First-principles data

We ran GGA-PBEsol on a neutral vacancy on the Zr sublattice (V(Zr)) (site 2 of 5) in HfZr5NbN7 (space group R3m) (42-atom cell, chemical potentials of the pure elements) and found that its formation energy is 3.16 eV.
When a neutral vacancy on the As sublattice (V(As)) in SrPd2SnAs (space group P4/nmm) (30-atom cell, chemical potentials of the pure elements) is calculated with GGA-PBEsol (remark: doubtful: it relaxed to a cell whose proportions differ from the given one's by over 8%), the formation energy is 1.29 eV.